According to r2SCAN with a full core hole, an O atom (neighbours Zn at 1.90 Å (which has 4 O), Ga at 1.92 Å (4 O), Zn at 1.96 Å (4 O), In at 2.27 Å (6 O); 2.8 Å from the defect) at an O vacancy (charge +2; the missing O was bonded to 2 In and 1 Zn; nearest metals Zn at 2.4 Å, Zn at 2.6 Å, In at 2.7 Å, In at 3.0 Å and In at 3.1 Å) in amorphous In-Ga-Zn oxide (In:Ga:Zn = 2:1:3) (1 eV broadening, energy scale calibrated to ZnO's measured peak) (remark: not checked against measurements; a learned potential made the glass) has a peak cross-section of the O K-edge absorption (1st of 3 peaks) of 1.11 Mb, a peak cross-section of the O K-edge absorption (2nd of 3 peaks) of 0.94 Mb and a peak cross-section of the O K-edge absorption (3rd of 3 peaks) of 0.39 Mb. According to r2SCAN with half a core hole, an O atom (neighbours Ga at 1.86 Å (which has 4 O), Ga at 1.86 Å (4 O), Ga at 1.89 Å (4 O)) in a-GaZnO (Ga:Zn = 1:1) (defect-free quenched configuration #1, spectral broadening 1 eV, measured ZnO peak used as the energy calibration standard) (remark: not checked against measurements; a learned potential made the glass) has a peak cross-section of the O K-edge absorption (1st of 2 peaks) of 1.39 Mb and a peak cross-section of the O K-edge absorption (2nd of 2 peaks) of 0.53 Mb.